DFT results

crystal; space group; system; functional; E_surf [J m-2]
monoclinic Ir2CoGe4(110); C2/m; 9.8 Å film; r2SCAN meta-GGA; 1.6